PBEsol gives trigonal Ga2NAs (P3m1) a volume of 17 Å³/atom.